First-principles data

Sn2InSe2Br [P21/m, monoclinic] by r2SCAN+rVV10 → ρ_calc 5.81 g/cm3, energy above the lowest-energy combination of other phases 42 meV atom⁻¹, energy of cohesion 3.29 eV per atom
ReBaAsO7 [P21, monoclinic] by r2SCAN → ρ_calc 5.37 g/cm3, energy above the lowest-energy combination of other phases 20 meV atom⁻¹, energy of cohesion 5.29 eV per atom
GaBaAsO [Cmcm, orthorhombic] by r2SCAN+rVV10 → ρ_calc 5.93 g/cm3, energy above the lowest-energy combination of other phases 91 meV atom⁻¹, energy of cohesion 4.48 eV per atom
VAsO3 [Pnma, orthorhombic] by r2SCAN+U → ρ_calc 5.31 g/cm3, energy above the lowest-energy combination of other phases 106 meV atom⁻¹